Calculated properties

Ag3 B1 Ca1 (No. 187), keeping the CaPt<sub>3</sub>B lattice
functional: DFT (r2SCAN)
product of resistivity and electron mean free path along the c direction: 5.522 10⁻¹⁶ Ω m²

CuAg (P4/nmm)
functional: DFT-PBEsol
product of resistivity and electron mean free path along the c direction: 9.384 10⁻¹⁶ Ω m²

Al1 C1 Ti1 (No. 129)
functional: DFT (r2SCAN)
product of resistivity and electron mean free path along the c direction: 8.393 10⁻¹⁶ Ω m²

Cu1 Ir1 Mg4 (No. 123)
functional: DFT (r2SCAN)
product of resistivity and electron mean free path along the c direction: 13.84 10⁻¹⁶ Ω m²

Hf1 P2 Pd2 (No. 164)
functional: DFT (r2SCAN)
product of resistivity and electron mean free path along the c direction: 8.373 10⁻¹⁶ Ω m²

HfNi2Si2 (I4/mmm), +1% uniaxial strain along [001]
functional: DFT-PBEsol
product of resistivity and electron mean free path along the c direction: 7.098 10⁻¹⁶ Ω m²
energy difference ΔE with respect to the unstrained lattice: 0.673 meV per atom
axial stress under uniaxial loading (tensile positive): 1.697 GPa

SrCaPt2Ga2 (P-3m1), on the lattice of SrYPt2Ga2
functional: DFT-PBEsol
product of resistivity and electron mean free path along the c direction: 29.80 10⁻¹⁶ Ω m²

Co1 Cu1 Sn4 (No. 123)
functional: DFT-PBEsol
product of resistivity and electron mean free path along the c direction: 12.23 10⁻¹⁶ Ω m²

W2CuPt (P4/mmm)
functional: DFT-PBEsol
product of resistivity and electron mean free path along the c direction: 8.807 10⁻¹⁶ Ω m²
ν<sub>VRH</sub>: 0.342

Ta2Ir (I4/mcm)
functional: DFT (r2SCAN)
product of resistivity and electron mean free path along the c direction: 12.43 10⁻¹⁶ Ω m²

Ru2 Si2 Sr1 Y1 (No. 99), keeping the LaYRu<sub>2</sub>Si<sub>2</sub> lattice
functional: DFT (r2SCAN)
product of resistivity and electron mean free path along the c direction: 20.94 10⁻¹⁶ Ω m²

C1 Si2 Ta2 Y1 (No. 123), keeping the YMo<sub>2</sub>Si<sub>2</sub>C lattice
functional: DFT-PBEsol
product of resistivity and electron mean free path along the c direction: 29.97 10⁻¹⁶ Ω m²

ZrTiCu (P4/mmm)
functional: DFT (r2SCAN)
product of resistivity and electron mean free path along the c direction: 37.99 10⁻¹⁶ Ω m²

YCuAu4 (R3m)
functional: DFT (r2SCAN)
product of resistivity and electron mean free path along the c direction: 20.79 10⁻¹⁶ Ω m²

4H-Cu (P63/mmc)
functional: DFT (r2SCAN)
product of resistivity and electron mean free path along the c direction: 7.030 10⁻¹⁶ Ω m²
energy relative to fcc: 1.76 meV per atom

C2 Nb1 Si1 Ta2 (No. 107), keeping the Ta<sub>2</sub>VC<sub>2</sub>Si lattice
functional: DFT-PBEsol
product of resistivity and electron mean free path along the c direction: 457.0 10⁻¹⁶ Ω m²

Ge1 Hf1 La1 (No. 129)
functional: DFT (r2SCAN)
remark: doubtful: two programs disagree under PBEsol
product of resistivity and electron mean free path along the c direction: 39.47 10⁻¹⁶ Ω m²

Hf3 Rh2 Ti1 (No. 123)
functional: DFT (r2SCAN)
product of resistivity and electron mean free path along the c direction: 26.09 10⁻¹⁶ Ω m²

Li3Te2 (P4mm)
functional: DFT (r2SCAN)
product of resistivity and electron mean free path along the c direction: 753.8 10⁻¹⁶ Ω m²

Cu2 Ge2 Mg1 Sr1 (No. 164)
functional: DFT (r2SCAN)
product of resistivity and electron mean free path along the c direction: 17.95 10⁻¹⁶ Ω m²

Sc1 Si1 Y1 (No. 129)
functional: DFT (r2SCAN)
product of resistivity and electron mean free path along the c direction: 23.94 10⁻¹⁶ Ω m²

Ag1 Ca3 Mg2 (No. 123), keeping the Ca<sub>3</sub>AgIn<sub>2</sub> lattice
functional: DFT-PBEsol
product of resistivity and electron mean free path along the c direction: 12.21 10⁻¹⁶ Ω m²

Al4 Ga1 Zn1 (No. 123), keeping the Mg<sub>4</sub>ZnGa lattice
functional: DFT (r2SCAN)
product of resistivity and electron mean free path along the c direction: 6.410 10⁻¹⁶ Ω m²

Au1 In4 Ni1 (No. 123)
functional: DFT-PBEsol
product of resistivity and electron mean free path along the c direction: 11.74 10⁻¹⁶ Ω m²